{"compound": "ZnAl4", "space_group": "I4/m", "method": "r2SCAN meta-GGA", "Al–Al nearest-neighbor distance [Å]": 2.80, "NN Zn–Al separation [Å]": 2.81}
{"compound": "Ba2YCu5S6", "space_group": "C2/m", "method": "r2SCAN meta-GGA", "number of electrons in occupied 5p states per Ba atom": 6.0, "VBM-referenced center of mass of the occupied Ba 5p partial DOS [eV]": -13.28, "number of electrons in occupied 4d states per Y atom": 1.9, "number of electrons in occupied 3d states per Cu atom": 9.8, "VBM-referenced center of mass of the occupied Cu 3d partial DOS [eV]": -2.19, "number of electrons in occupied 3p states per S atom": 5.1}